First-principles data

At the r²SCAN level, an O atom (bonded to 2 In and 1 Zn at 1.99 to 2.09 Å) in amorphous InGaZnO4 of low density (5.24 g/cm³) (defect-free, quenched sample 7) (remark: such values missed their lab check; a learned potential made the glass) shows a ¹⁷O QCC (C_Q) of 5.17 MHz and an EFG tensor asymmetry of 0.81.